We ran HSE06 on MgCd3HgSeTe4 (P1) (remark: doubtful: it includes the strain energy of another functional's geometry) and found that its excess enthalpy over a mechanical mixture of I-4 Cd4HgSeTe4 and I-4 Mg4HgSeTe4 is 0.549 meV per atom.